[r2SCAN+U] BaFe2(PO4)2 [R-3]: cell volume per atom = 12.4 A^3/atom
[r2SCANh] triclinic TaMoO4 [P-1, triclinic]: cell volume per atom = 11.5 A^3/atom
[r2SCAN+U] orthorhombic Cr2Si5O12 [C222, orthorhombic]: cell volume per atom = 14.2 A^3/atom
[DFT-r2SCAN] tetragonal LaRh2As2 [I4/mmm, tetragonal]: cell volume per atom = 19.1 A^3/atom
[DFT-r2SCAN] monoclinic NaNi3AlO5 [P2/m, monoclinic]: cell volume per atom = 9.3 A^3/atom
[DFT-r2SCAN] hexagonal ScCuSi [P-62m, hexagonal]: cell volume per atom = 15.4 A^3/atom
[DFT-r2SCAN] rhombohedral RbLa3O5 [R3m, rhombohedral]: cell volume per atom = 18.3 A^3/atom
[DFT-r2SCAN] CuCo(CO3)2 [P-1]: cell volume per atom = 9.3 A^3/atom